DFT results

| Formula | Space group | Method | Remark | Mixing energy relative to PbSe and PbS in the Fm-3m structure [meV atom⁻¹] |
|---|---|---|---|---|
| Pb4Se3S | Pm-3m | GGA-PBE | doubtful: it includes the strain energy of another functional's geometry | 8.595 |